compound & symmetry & method & hole mass (harmonic mean over directions) [m_e] \\
\hline
CsRbK$_{4}$I$_{6}$ & C2/m & DFT (PBEsol) & 1.034 \\
ordered Li$_{0.5}$Na$_{0.5}$TaSe$_{3}$ & Amm2 & DFT (PBEsol) & 0.697 \\